| compound | symmetry | theory | remark | result |
|---|---|---|---|---|
| Au<sub>4</sub>Ag<sub>4</sub>Ge | I4/mmm, no. 139 | MACE-MPA-0 (machine-learned potential) | - | atomic volume 18 Å³/atom |
| ordered Mg<sub>0.4</sub>Cd<sub>0.6</sub>Se<sub>0.6</sub>Te<sub>0.4</sub> | R3m, no. 160 | WC | doubtful: it includes the strain energy of another functional's geometry | heat of formation -0.7 eV per atom |